Simulation summary

When O in an interstitial position in tetragonal Cu3AsTe4 (I-42m) is calculated with r2SCAN+rVV10 (remark: with the framework broken), the binding energy of a single interstitial O atom is 0.72 eV.
We ran hybrid DFT (HSE06) on Sr6HoSc(BO3)6 (R-3) (remark: 4f levels left out) and found that its calculated bandgap energy is 6.57 eV.
When Sc4SbTe4 (I4/m) is calculated with r2SCAN+rVV10, the modulus of rigidity is 36 GPa and the Young's modulus is 88 GPa.
We ran DFT (r2SCAN) on the (100) surface of Nb4Ga2C (F-43m) and found that its work function is 3.38 eV.